Calculations on hexagonal BaPdSb (space group P6̄m2) with PBEsol yield a resistivity times mean free path, ρλ (mean over directions) of 17.93 10⁻¹⁶ Ω m², a resistivity times mean free path, ρλ (in the basal plane) of 13.26 10⁻¹⁶ Ω m², a resistivity times mean free path, ρλ (along c) of 60.71 10⁻¹⁶ Ω m², a Poisson's ratio (Hill average) of 0.342, a longitudinal speed of sound in a polycrystal of 3.488 km/s and a transverse speed of sound in a polycrystal of 1.711 km/s.